First-principles data

1. H-terminated Si(100)-(2×1) (one H per dimer atom), surface Si atom (bonded to 3 Si, and to B of the adsorbate; level with the adsorbate-free surface's top heavy atom) beside the adsorbed product of the step Si-H* + B2H6 → Si-B2H5* + H2, coverage 0.85 per nm²: r2SCAN on r2SCAN+rVV10 geometries (remark: the product may have lower forms) Bader atomic charge q(Si) in the electronic ground state 0.55 e, QTAIM charge of Si in the presence of the core hole, including the hole's charge -1.22 e
2. clean NiSi(010) slab (Miller indices referred to the Pnma cell with b shortest), surface Si atom (bonded to 4 Ni and Si, and to S of the adsorbate; 0.1 Å above the adsorbate-free surface's top heavy atom) beside reacted H2S (split into SH (on Si) and H (on Si)), coverage 0.89 per nm²: r2SCAN on r2SCAN+rVV10 geometries (remark: the thin slab distorts; the surface is metastable, as it has a lower form; other products may be lower) Bader atomic charge q(Si) in the electronic ground state 0.84 e, QTAIM charge of Si in the presence of the core hole, including the hole's charge -0.08 e
3. 4H-SiC [P63mc], fluorine–fluorine complex (F_i–F_i), 4H polytype, charge 0: DFT (r2SCAN) Si Bader charge (one atom, 1.4 Å from the defect center) 2.85 e, C Bader charge (one atom, 1.7 Å from the defect center) -1.56 e, Si Bader charge (one atom, 2.2 Å from the defect center) 2.81 e, C Bader charge (mean of 2 atoms, 2.4 Å from defect centre) -2.71 e, mean Bader charge on the 3 Si atoms in the lower-valued of 2 groups at 2.8 Å from the defect centre 2.73 e, partial charge q from Bader analysis of one Si atom 2.8 Å away from the defect center, the higher in signed value of 2 types there 2.76 e
4. low quartz (SiO2), vacancy–aluminum complex (V_O–Al_Si), charge -1, atom: Si with 3 O at 1.66 to 1.67 Å and 1 Al at 2.51 Å, 1.4 Å from the defect: DFT (r2SCAN) ground-state q_Bader(Si) 1.78 e, Si Bader charge variation ΔQ with respect to the perfect lattice -1.45 e
5. pristine W(110), Si atom (in Cl2HSi; bonded to H and 2 Cl, and to 4 W of the surface) of reacted SiHCl3 (split into Cl2HSi (on W) and Cl (on W)), coverage 0.88 per nm²: r2SCAN on r2SCAN+rVV10 geometries (remark: other products may be lower) Bader atomic charge q(Si) in the electronic ground state 1.35 e, QTAIM charge of Si in the presence of the core hole, including the hole's charge 0.44 e, core-hole-induced increase in the adsorbate's Bader electron count (overestimates CT) 1.19
6. pristine Cu(111), Si atom (in C2H6Si; bonded to 2 C, and to 3 Cu of the surface) of the adsorbed product of the step SiMe3* → SiMe2* + Me* (earlier: SiMe3(NMe2) dissociates at its bond to NMe2), coverage 1.14 per nm²: r2SCAN on r2SCAN+rVV10 geometries (remark: the product may have lower forms) Bader atomic charge q(Si) in the electronic ground state 1.60 e, QTAIM charge of Si in the presence of the core hole, including the hole's charge 0.58 e, core-hole-induced increase in the adsorbate's Bader electron count (overestimates CT) 1.39
7. β-Si3N4 [P63/m], interstitial H, charge -1: DFT (r2SCAN) Si Bader charge (mean of 2 atoms, 1.6 Å from defect centre) 3.08 e, N Bader charge (mean of 5 atoms, 2.1 Å from defect centre) -2.30 e, Si Bader charge (one atom, 2.3 Å from the defect center) 3.08 e, N Bader charge (one atom, 2.3 Å from the defect center) -2.30 e, Si Bader charge (mean of 2 atoms, 2.6 Å from defect centre) 3.08 e, N Bader charge (one atom, 3.3 Å from the defect center) -2.32 e
8. Si0.5Ge0.5(100)-(2×1), with one H on each dimer atom, surface Si atom (bonded to 3 Ge, and to O of the adsorbate; 1.2 Å below the adsorbate-free surface's top heavy atom) beside reacted O3 (split into O (on Si) and O2 (on Ge and Si)), coverage 0.82 per nm²: r2SCAN on r2SCAN+rVV10 geometries (remark: one random arrangement of the alloy; other products may be lower) Bader atomic charge q(Si) in the electronic ground state 1.15 e, QTAIM charge of Si in the presence of the core hole, including the hole's charge 0.41 e
9. bare Ru(0001), Si atom (in C3H7Cl2Si; bonded to C and 2 Cl, and to Ru of the surface) of reacted Si(nPr)Cl3 (split into C3H7Cl2Si (on Ru) and Cl (on Ru)), coverage 0.99 per nm²: r2SCAN on r2SCAN+rVV10 geometries (remark: other products may be lower) Bader atomic charge q(Si) in the electronic ground state 1.99 e, QTAIM charge of Si in the presence of the core hole, including the hole's charge 1.07 e, core-hole-induced increase in the adsorbate's Bader electron count (overestimates CT) 1.14
10. clean CoSi2(111) with the surface stacking sequence Si/Co/Si, surface Si atom (bonded to 3 Co and 2 Si, and to O of the adsorbate; level with the adsorbate-free surface's top heavy atom) beside reacted HCOOH (split into OH (on Si) and CHO (on Co and Si)), coverage 0.91 per nm²: r2SCAN on r2SCAN+rVV10 geometries (remark: other products may be lower) Bader atomic charge q(Si) in the electronic ground state 1.29 e, QTAIM charge of Si in the presence of the core hole, including the hole's charge 0.47 e
11. F/a-Al2O3 at 7.2 F atoms nm⁻², Si atom (bonded to 3 C and Cl) of intact adsorbed SiMe3Cl, coverage 0.90 per nm²: r2SCAN on r2SCAN+rVV10 geometries (remark: one small patch, and a learned potential made the glass; the surface is metastable, as it has a lower form) Bader atomic charge q(Si) in the electronic ground state 2.78 e, QTAIM charge of Si in the presence of the core hole, including the hole's charge 1.81 e, core-hole-induced increase in the adsorbate's Bader electron count (overestimates CT) 0.07
12. pristine Mo(110), Si atom (in C3H9Si; bonded to 3 C, and to 3 Mo of the surface) of reacted SiMe3Cl (split into C3H9Si (on Mo) and Cl (on Mo)), coverage 0.89 per nm²: r2SCAN on r2SCAN+rVV10 geometries (remark: other products may be lower) Bader atomic charge q(Si) in the electronic ground state 1.74 e, QTAIM charge of Si in the presence of the core hole, including the hole's charge 0.90 e, core-hole-induced increase in the adsorbate's Bader electron count (overestimates CT) 0.88
13. bare (001) surface of C54-TiSi2, surface Si atom (bonded to Si and 4 Ti, and to Ta of the adsorbate; 0.1 Å below the adsorbate-free surface's top heavy atom; one of 2 alike) beside intact adsorbed TaCl5, coverage 0.64 per nm²: r2SCAN on r2SCAN+rVV10 geometries (remark: the thin slab distorts; the surface is metastable, as it has a lower form; at best metastable, as a reacted form is lower) Bader atomic charge q(Si) in the electronic ground state -0.51 e, QTAIM charge of Si in the presence of the core hole, including the hole's charge -1.09 e
14. Si2N2O [Cmc21], vacancy of N, charge +1: DFT (r2SCAN) (remark: the vacancy's electrons may be shared out unevenly) Bader charge of one Si atom 1.7 Å from the defect center (3rd highest of 3 distinct values at that distance) 2.46 e, Bader charge of one Si atom 1.7 Å from the defect center (2nd highest of 3 distinct values at that distance) 2.56 e, Bader charge of one Si atom 1.7 Å from the defect center (highest of 3 distinct values at that distance) 2.63 e, O Bader charge (mean of 3 atoms, 2.6 Å from defect centre) -1.63 e, N Bader charge (one atom, 2.7 Å from the defect center) -2.29 e, N Bader charge (mean of 5 atoms, 2.8 Å from defect centre) -2.29 e
15. bare (-111) surface of monoclinic HfO2, Si atom (in SiH3; bonded to 3 H, and to O of the surface) of reacted SiH4 (split into SiH3 (on O) and H (on Hf)), coverage 0.76 per nm²: r2SCAN on r2SCAN+rVV10 geometries (remark: other products may be lower) Bader atomic charge q(Si) in the electronic ground state 2.77 e, QTAIM charge of Si in the presence of the core hole, including the hole's charge 2.17 e, core-hole-induced increase in the adsorbate's Bader electron count (overestimates CT) 0.32
16. ZrSiO4 [I41/amd], vacancy of O next to a vacancy of O, charge 0: DFT (r2SCAN) (remark: the vacancy's electrons may be shared out unevenly) Si Bader charge (one atom, 0.9 Å from the defect center) 0.93 e, Zr Bader charge (one atom, 1.9 Å from the defect center) 2.44 e, O Bader charge (mean of 2 atoms, 2.4 Å from defect centre) -1.47 e, O Bader charge (mean of 2 atoms, 2.5 Å from defect centre) -1.50 e, O Bader charge (mean of 2 atoms, 3.1 Å from defect centre) -1.50 e, Zr Bader charge (mean of 2 atoms, 3.4 Å from defect centre) 2.60 e
17. bare amorphous InGaZnO4, Si atom (bonded to 4 O, and to O of the surface) of intact adsorbed Si(OEt)4, coverage 0.86 per nm²: r2SCAN on r2SCAN+rVV10 geometries (remark: one small patch, and a learned potential made the glass; at best metastable, as a reacted form is lower) Bader atomic charge q(Si) in the electronic ground state 3.21 e, QTAIM charge of Si in the presence of the core hole, including the hole's charge 3.34 e, core-hole-induced increase in the adsorbate's Bader electron count (overestimates CT) 0.28